DFT results

Q: What does r2SCAN+SOC give for a neutral Sc vacancy in LaY2ScP4 (P2/m) (32-atom cell, from the pure elements)?
A: The defect formation enthalpy ΔHf is 6.94 eV.

Task: estimate the PBEsol result for a (001)-oriented LaCoAl surface (P2_1/c, no. 14) (10.1 Å thin film).
Answer: vacuum work function 3.23 eV

Q: What does r2SCAN give for a neutral Si vacancy (site 1 of 3) in Pt2Ni12Si7 (P-6) (42-atom cell)?
A: The near-Fermi-level density of states (DOS, window half-width ≈ 0.4 eV) is 0.505 states/eV per atom.

Q: What does SOGGA give for a neutral Zr vacancy (10-fold site) in ZrSb (Cmcm, no. 63) (periodic cell with 36 atoms)?
A: The near-Fermi-level density of states (DOS, window half-width ≈ 0.4 eV) is 0.676 states/eV per atom.

Task: estimate the HSE06 result for a neutral Sb vacancy (site 1 of 3) in In2GaAl3Sb6 (P1) (36-atom cell, from the pure elements) (remark: doubtful: it includes the strain energy of another functional's geometry).
Answer: defect formation enthalpy ΔHf 3.36 eV

Q: What does PBEsol give for CsRbSr2Sb2 (P4mm)?
A: The mean atomic volume is 45.3 Å^3/atom.

Q: What does rev-vdW-DF2 give for a (100)-oriented Cs2TeCl4Br2 surface (I4/mmm, no. 139) (11.3 Å thin film)?
A: The VBM depth below vacuum is 6.77 eV.

Q: What does PBEsol give for the (110) surface of Ti5Te4 (I4/m) (7.1 Å film)?
A: The near-Fermi-level density of states (DOS, window half-width ≈ 0.2 eV) is 0.639 states/eV per atom.